Computed values

formula, space group, case, method, remark, result
A15 V3Ge, Pm-3n, on the lattice of V3Si, WC, -, density of states within about 0.2 eV of the Fermi level 1.475 states/eV per atom; largest spin moment on one atom 0.000 μB
B2 AuZn, Pm-3m, +0.5% uniaxial strain along [111], DFT (PBEsol), without LO-TO splitting, highest zone-center phonon frequency 145 cm-1